1. rhombohedral KHI2 [R-3m]: r2SCAN me* 0.57 m₀
2. monoclinic SrCa5Te6 [C2/m]: PBEsol (remark: doubtful) me* 0.34 m₀
3. monoclinic Cs2Na3Br5 [C2/m]: r2SCAN me* 0.37 m₀
4. BaAl2Ga2O7 [P63/m], at 6 GPa: HSE06 me* 0.39 m₀
5. tetragonal SiSn [I-4], (001) biaxial strain, ε = +1.6%: LDA me* 0.12 m₀
6. trigonal Ba2SrZr2TiO9 [P-3m1], cell parameters taken from Ba2SrZr2PbO9: mTASK me* 0.83 m₀
7. trigonal LaGaN2 [P3_121], uniaxially strained by -3.6% along [0001]: r2SCAN (remark: doubtful: two programs disagree under PBEsol) me* 1.14 m₀
8. monoclinic Si3TeO8 [C2], cell parameters taken from TeSe3O8: r2SCAN me* 1.75 m₀
9. C22H10Cl4N2 [P-1], at 1.5 GPa: r2SCAN+D3(BJ) me* 1.62 m₀
10. trigonal Zn3SSe2 [P3m1]: HSE06 me* 0.16 m₀
11. orthorhombic CuSiO3 [Pmma], (001) biaxial strain, ε = -0.8%: rev-vdW-DF2 (remark: not the ground state; doubtful: the gap is so narrow that the bands may be inverted) me* 2.27 m₀
12. SrPbW2S8 [I-4]: AK13 (remark: doubtful) me* 1.51 m₀
13. O1-NiO2 [P-3m1], under +3.38% shear between [11-20] and [1-100]: HSE06+D3 (remark: doubtful) me* 0.85 m₀
14. orthorhombic CH3Cl3Sn [Pnma], under 3 GPa: vdW-DF-cx me* 0.70 m₀
15. orthorhombic CH2ClI [Pna2_1], (001) biaxial strain, ε = +1%: rVV10 me* 1.23 m₀
16. La3Y2LuO9 [P3m1], -1.5% biaxial strain in the (10-10) plane: r2SCAN me* 2.06 m₀
17. BaPbTi2O6 [Pmm2], on the lattice of BaPbSn2O6: TPSS (remark: doubtful) me* 0.84 m₀
18. BaB2O3F2 [P31m]: r2SCAN+rVV10 me* 1.42 m₀
19. In2Si2O7 [C2/m], -4.5% biaxial strain in the (010) plane: PBEsol me* 0.36 m₀
20. monoclinic Ba2LuBiO6 [C2/m]: BEEF-vdW me* 0.37 m₀
21. monoclinic C6H3F3 [C2/c], under 6 GPa: LDA me* 2.68 m₀
22. tetragonal YbAsO4 [I4_1/amd], uniaxially strained by -3% along [001]: HSE06 me* 0.42 m₀
23. monoclinic Ge8H19AlCl2N2 [P2_1]: rVV10 me* 1.70 m₀
24. hexagonal CaPdO3 [P6_3mc]: r2SCAN (remark: doubtful) me* 2.99 m₀
25. hexagonal GdSH [P-6m2]: SCAN+rVV10 me* 0.37 m₀
26. monoclinic C10H6Al2F4N4 [C2/m]: HSE06+D3 me* 2.81 m₀
27. monoclinic SiGe5N8 [Pm], under +5.4% shear between [001] and [010]: r2SCAN me* 0.29 m₀
28. wurtzite-stannite Ag2HgGeS4: r2SCAN me* 0.12 m₀
29. orthorhombic C4H4I2ZnN2 [Imma], under 1.5 GPa: optB88-vdW me* 1.25 m₀
30. triclinic C5H4N2O3Se2 [P-1]: LDA me* 2.54 m₀
31. trigonal GaSF [P3m1], under 2 GPa: vdW-DF2 me* 0.28 m₀
32. monoclinic PdPtSn2S6 [Cm]: rev-vdW-DF2 me* 0.42 m₀